Computed values

Q: What does r²SCAN give for a HfPtBi(110) slab [I4mm] (4.8 Å slab)?
A: The work function is 3.97 eV.

Q: What does revPBE give for a neutral O vacancy (next to 1 Sb and 2 Zn) in ZnSb2O4 [P42/mbc] (28-atom cell, from the pure elements) (remark: doubtful: it includes the strain energy of another functional's geometry)?
A: The formation energy is 3.10 eV.

Measurements on AlP (F-43m) find a = 5.463 Å (cubic).
Task: estimate the PBEsol result for zinc-blende AlP [F-43m].
Answer: lattice parameter a 5.469 Å

Task: estimate the r²SCAN result for the point defect S_Mo^{0} (site 1 of 2) in WMoS3Te [P3m1] (36-atom supercell, elemental reference states) (remark: doubtful: it includes the strain energy of another functional's geometry).
Answer: formation energy 6.44 eV

Q: What does HSE06@PBE give for Os2P2NCl [Pc]?
A: The theoretical band-gap energy is 0.83 eV.

Measurements on bulk SnSe2 (CdI2 type (C6), P-3m1) find a band gap of 1.0 eV (indirect).
Q: What does HSE06@PBE give for a 2D sheet of CdI2-type SnSe2 (2-layer stack)?
A: The theoretical band-gap energy is 1.25 eV.

Q: What does PBE+D3(BJ) give for Sb2STe2 [R3m] (remark: doubtful)?
A: The CBM effective mass is 0.11 m0.

Task: estimate the PBE+D3(BJ) result for Bi2BrI5 [Cm].
Answer: average interlayer spacing 6.871 Å

Q: What does PBE give for an InGaPAs(11-20) slab [R3m] (4.1 Å slab)?
A: The electron affinity χ is 3.62 eV.

Task: estimate the PBEsol result for MgMo4Al [C2/m].
Answer: lattice parameter a 9.655 Å, b lattice parameter 3.234 Å and cell length c 6.483 Å

Q: What does PBE give for the (100) surface of Pt2Si [I4/mmm] (9.8 Å film) (remark: doubtful)?
A: The DOS within ~0.2 eV of E_F is 0.416 states/eV per atom.

Q: What does LDA+U give for TaNbO5 [Pmc2_1]?
A: The mean atomic volume is 12.0 Å^3/atom.